According to r2SCAN+rVV10 with HSE06 band edges, chromium on the germanium site in Ge4Se3S [P-1, No. 2] (2i site, fractional coordinates 0.24, 0.62, 0.62, growth regime where this defect forms most readily) has a formation energy with the Fermi level at midgap of 1.37 eV.
According to r²SCAN, a random solid solution of (Ga0.75Al0.25)2O3 [R-3c, No. 167] has a mean Ga–O NN distance of 1.99 Å and a mean Al–O NN distance of 1.93 Å.
According to r2SCAN+U on a learned potential's paths, Co migration by the vacancy mechanism in Co2SiO4 [Pnma] (charge: 2, path: the easiest) has an E_mig of 0.72 eV.
According to r2SCAN+rVV10, SrLaPd [Cmcm] has an average volume per atom of 34.5 Å³/atom.